DFT results

| compound | symmetry | system | theory | remark | result |
|---|---|---|---|---|---|
| OH-terminated α-cristobalite SiO₂(101) (4.9 single silanols/nm²) | - | etch step (*NH)2(*O)SiF + H2O(g) → (*NH)(*O)SiF(OH) + *NH2 (H2O breaking the Si-N back bond; NH in place of two of the site's O neighbours), A = 1.63 nm² per surface cell | r²SCAN+rVV10 | - | length of the new Si-O bond in the product 1.62 Å; length of the new N-H bond in the product 1.01 Å |
| missing oxygen atom in the amorphous InGaZnO₄ network | - | N = 168 atoms, sample 8, E_F − E_CBM = 0, with respect to ½O₂ | HSE06 | a learned potential made the glass; not checked against measurements; corrected for the glass's own relaxation; a lower path may be missing | lowest formation energy plus long-range migration barrier (charge +2) 3.66 eV |
| AlN with 33.3% cation-site Lu doping in the layered-hexagonal (h-BN-type) phase, layers held planar | - | epitaxially strained to the (0001) plane of the wurtzite phase at +2% biaxial strain, single Al₃₂Lu₁₆N₄₈ SQS | LDA | not checked against measurements | energy relative to the wurtzite film 166.9 meV per formula unit |
| the aqueous conversion of [CrF2(OH)2(H2O)2]⁻ (octahedral, quartet) to [CrF2(OH)2(H2O)]⁻ (square pyramidal, quartet) | - | balanced by liquid water | ωB97M-V/SMD//B3LYP-D4 with no outer waters | not checked against measurements | standard Gibbs energy change at 25 °C 27.9 kJ/mol |
| monoclinic HfO₂ | P2₁/c | Hᵢ-C_O complex, minimum-energy configuration at every charge state | DD-r²SCAN | not checked against measurements | lowest principal value of the elastic dipole (positive if it expands the crystal) (charge +3, Fermi level at the valence band top) -2.1 eV; middle principal value of the elastic dipole (positive if it expands the crystal) (charge +3, Fermi level at the valence band top) 8.2 eV; highest principal value of the elastic dipole (positive if it expands the crystal) (charge +3, Fermi level at the valence band top) 14.6 eV |
| hydroxylated monoclinic ZrO2(-111), with 4.5 bridging OH per nm² | - | tetrakis(dimethylamido)hafnium adsorbed on a full inhibitor layer of ethanol (bound by EtOH + OH* → C2H5O* + H2O; 4.5 per nm²), 1.33 nm² cell, gas at 10 Pa | transition-state theory on ωB97M-V//r²SCAN+rVV10 | not checked against measurements; with estimated vibrations | log10 of the equilibrium fractional coverage by the intact molecule, ignoring reactions (250 °C) -9.0 |
| O(2×2)/Ru(0001) surface with hcp-site O at 1/4 ML coverage | - | C atom (in C14H17Ru; bonded to H, 2 C and Ru, and to Ru of the surface) of the adsorbed product of the step Ru(EtCp)2 → C14H17Ru* + H* (Ru(EtCp)2 dissociates at a C-H bond of an ethyl's CH3), 0.99 nm⁻² coverage | PBEsol ΔSCF on r²SCAN+rVV10 geometries | its lab check passed, but had no case like this; the product may have lower forms | core-level C 1s binding energy (from the Fermi level, calibrated to one measured line) 284.54 eV |
| SiC | F4̄3m | 1/2[11̄0](111) slip, on the shuffle plane, slip plane stretched equibiaxially by 2% | LDA on r²SCAN geometries | not checked against measurements | unstable stacking fault energy (also relaxed sideways) 3542 mJ/m² |
| Si-I | - | Nᵢ-S_Si complex, spin magnetic moments of 0 and 1 μB in charge states +1 and 0, respectively | HSE06 | depends on the cell's size; such values missed their lab check | emission width at 0 K (hole capture at charge 0) 0.07 eV |